Simulation summary

1. Hf2ZrIr9 [P4/mmm]: DFT-LDA (remark: doubtful: it includes the strain energy of another functional's geometry) formation enthalpy -0.75 eV atom⁻¹
2. Li2UN2 [P-3m1]: r2SCAN+SOC N(E) within ~0.2 eV of EF 0.288 states/eV per atom, largest local magnetic moment (spin contribution) 1.848 μB, maximum absolute m_orb over all atomic sites 1.229 μB
3. Te2Se [P63mc], nanosheet, 1 layer: rVV10 (remark: doubtful) EA 5.18 eV
4. Cd2HgSe3 [R3], neutral Cd-site vacancy (site 2 of 2), 24-atom cell: HSE06 hybrid DFT calculated occupied-unoccupied gap 0.000 eV